r2SCAN gives a periodically ordered alloy containing 1 Ge_Si per 16 Si lattice sites in Si (silicon) (space group Fd-3m) (electrically neutral F-43m cell of Si₁₅Ge, tensile test along [111], fully relaxed apart from the imposed strain) a distance between the Si-Si neighbours that the load stretches most (at 12.5% tensile strain) of 2.615 Å, a distance between the Si-Si neighbours that the load stretches most (at 15% tensile strain) of 2.688 Å, a distance between the Si-Si neighbours that the load stretches most (at 17.5% tensile strain) of 2.762 Å, a distance between the Si-Si neighbours that the load stretches most (at 20% tensile strain) of 2.853 Å and a distance between the Si-Si neighbours that the load stretches most (at 22.5% tensile strain) of 2.954 Å.